Simulation summary

Q: What does LAK on r2SCAN geometries give for an O atom (bonded to 1 Ga and 2 Zn; 3.76 Å from the defect) at an O vacancy (charge 0; the missing O was bonded to 3 In and 1 Ga; nearest metals In at 1.8 Å, In at 2.0 Å, In at 2.2 Å, Ga at 2.4 Å and Ga at 3.3 Å) in amorphous InGaZnO4 (remark: such values missed their lab check; a learned potential made the glass)?
A: The ¹⁷O QCC (C_Q) is 4.00 MHz.